Q: What does Stillinger-Weber (force field) give for rhombohedral ordered Cd0.25Hg0.75S0.75Te0.25 (R3m) (remark: without LO-TO splitting)?
A: The highest phonon wavenumber at q = 0 (without LO–TO splitting) is 347 cm-1.

Task: estimate the GGA-PBEsol result for trigonal Ni2CoAl3 (P3m1) (remark: without LO-TO splitting).
Answer: highest phonon wavenumber at q = 0 (without LO–TO splitting) 365 cm-1

Q: What does r²SCAN give for tetragonal Li4UO5 (I4/m) (biaxially strained by +2.25% in the (001) plane) (remark: without LO-TO splitting)?
A: The highest phonon wavenumber at q = 0 (without LO–TO splitting) is 704 cm-1.

Q: What does r²SCAN+D3(BJ) give for C12H12N2Te2 (P-1) (remark: without LO-TO splitting)?
A: The highest phonon wavenumber at q = 0 (without LO–TO splitting) is 3198 cm-1.